First-principles data

At the r2SCAN level, V5Pd (Cmmm) (under 1.5 GPa) shows a d_max from Pd to its first coordination shell of 2.992 angstrom and a dilatation ΔV/V of -0.733 %.